crystal  theory  net change in energy since the start [eV]
Si: the Si(001) surface with 1 B, 1 P and 3 H added, and 1 Si removed, structure 4639b2  DFT (r2SCAN)  -0.24